Calculated properties

At the HSE06 level, a complex of a silicon substitutional on aluminum and an oxygen vacancy in theta-Al$_2$O$_3$ (remark: some electrons of Si_Al–v_O(-4) may be the host's own; Si_Al–v_O(-4) may not be converged) shows a M$_{tot}$ (q = -4) of 1 μ_B.

At the r2SCAN level, gold-197 Mössbauer spectra of SrAgAu$_2$Al (I-4m2) shows a gold quadrupole splitting Δ of -2.07 mm/s, a V$_{zz}$(Au) of -18.9 ×10²¹ V/m² and an asymmetry parameter η of the Au EFG tensor of 0.45.

At the r2SCAN level, TaFeIrPt (Pmmm) shows a V$_{zz}$(Ir) of 3.96 ×10²¹ V/m², an asymmetry parameter η of the Ir EFG tensor of 0.94, an Ir quadrupolar coupling constant C$_Q$ (absolute value) of 78.0 MHz, a highest-frequency Ir NQR line of 44.4 MHz, a V$_{zz}$(Pt) of 7.95 ×10²¹ V/m² and an asymmetry parameter η of the Pt EFG tensor of 0.49.

At the r2SCAN+SOC level, VCrC$_2$ (R-3m) shows a magnetocrystalline anisotropy constant of 0.078 MJ/m³ and a magnetic anisotropy energy (MAE) of 0.017 meV per magnetic atom.

According to r2SCAN, the 193Ir Mössbauer spectrum of RhIr2Sn4 (C2/m) has an iridium quadrupole splitting Δ of -1.69 mm/s, a V$_{zz}$(Ir) of -10.1 ×10²¹ V/m² and an asymmetry parameter η of the Ir EFG tensor of 0.73.

According to r2SCAN+U, FeNbO$_3$F (P2$_1$/m) has an rms vibrational amplitude of iron along a single axis at T = 298 K of 0.092 angstrom, an rms vibrational amplitude of niobium along a single axis at T = 298 K of 0.063 angstrom, an rms vibrational amplitude of oxygen along a single axis at T = 298 K of 0.091 angstrom and an rms vibrational amplitude of fluorine along a single axis at T = 298 K of 0.101 angstrom.

According to r2SCAN+rVV10, BiAuSeS (R3m) has an Au quadrupolar coupling constant C$_Q$ (absolute value) of 587 MHz and a highest-frequency Au NQR line of 293 MHz.

According to r2SCAN+rVV10 with HSE06 band edges, the VS$_2$/ML Bi$_2$Te$_3$ contact (remark: this method failed a lab check: a barrier's change between two contacts, against spectra) has an electron barrier height of 0.10 eV and a hole barrier height of 0.338 eV.

According to r2SCAN, iridium-193 Mössbauer spectra of Co$_{14}$IrPt (P4/mmm) has an iridium quadrupole splitting Δ of -0.12 mm/s, a V$_{zz}$(Ir) of -0.78 ×10²¹ V/m² and an asymmetry parameter η of the Ir EFG tensor of 0.00.

At the r2SCAN+SOC level, YFeCuGe$_2$ (I-4m2) shows a magnetocrystalline anisotropy constant of 0.099 MJ/m³ and a magnetic anisotropy energy (MAE) of 0.052 meV per magnetic atom.

According to r2SCAN+SOC, Ba$_3$AsN (C2/m) has an intrinsic Seebeck coefficient at 600 K of 13 uV/K.

At the r2SCAN with HSE06 band edges level, Mn on Si's site in BaSi7P10 (P1) (site 1a at 0.41 0.3 0.74, in the growth that favours it most) (remark: further charges may be stable) shows a defect formation energy at mid-gap of 1.33 eV.

According to r2SCAN+SOC, PdSiSe$_3$ (C2/m) (remark: The undoped crystal's own electrons and holes change the coefficient by 10 μV/K or more up to 10¹⁸ per cm³ at 900 K, and the second set's often at heavier doping and lower temperature too. Those values hang on the gap, and on giving electrons and holes the same relaxation time. r2SCAN usually makes a gap too narrow) has an intrinsic Seebeck coefficient at 600 K of -635 uV/K and an intrinsic Seebeck coefficient at 900 K of -450 uV/K.

According to r2SCAN, NbW/amorphous SiO$_2$ (remark: a learned potential made the glass) has an unrelaxed work of separation of 2.072 J m⁻².

At the r2SCAN level, Sr$_2$LaFe$_3$O$_9$ (P-3m1) shows a Curie-Weiss temperature θ$_{CW}$ of -172 K.

According to r2SCAN, MgTi$_2$Ir$_2$ (P4/mbm) has a V$_{zz}$(Ir) of 6.80 ×10²¹ V/m², an asymmetry parameter η of the Ir EFG tensor of 0.95, an Ir quadrupolar coupling constant C$_Q$ (absolute value) of 134 MHz and a highest-frequency Ir NQR line of 76.5 MHz.

At the r2SCAN level, La$_4$ZnN$_2$ (Cmcm) shows an enthalpy of formation of -0.91 eV per atom.

At the r2SCAN level, BaPb$_3$ (R-3m) shows a lowest plasmon energy ħω_pl of 9.87 eV and a hyperbolic window width of 0.00 eV.

At the HSE06+SOC level, HfGeTe (P4/nmm) shows an intrinsic Seebeck coefficient at room temperature with DOS scattering of 6 uV/K and an intrinsic Seebeck coefficient at 600 K with DOS scattering of 11 uV/K.

At the r2SCAN level, VCrCo$_2$ (P4/mmm) shows a spin-wave stiffness constant D of 533 meV Å² and an exchange stiffness constant A$_{ex}$ of 22 pJ/m.

According to r2SCAN+rVV10, Bi$_2$AuSe$_2$ (P2$_1$/m) has a V$_{zz}$(Au) of 13.8 ×10²¹ V/m², an asymmetry parameter η of the Au EFG tensor of 0.26, an Au quadrupolar coupling constant C$_Q$ (absolute value) of 183 MHz and a highest-frequency Au NQR line of 92.3 MHz.

At the r2SCAN+SOC level, Bi$_2$FeGaO$_6$ (Cm) shows a magnetocrystalline anisotropy constant of 0.039 MJ/m³ and a magnetic anisotropy energy (MAE) of 0.032 meV per magnetic atom.

According to r2SCAN, Sc$_2$N (R-3m) has a partial DOS of Sc 3d states at E$_F$ per eV and Sc atom of 0.75 and a partial DOS of N 2p states at E$_F$ per eV and N atom of 0.029.

At the r2SCAN level, gold-197 Mössbauer spectra of Ag$_2$AuSn$_2$ (P-1) shows a gold quadrupole splitting Δ of 1.43 mm/s, a V$_{zz}$(Au) of 12.4 ×10²¹ V/m² and an asymmetry parameter η of the Au EFG tensor of 0.73.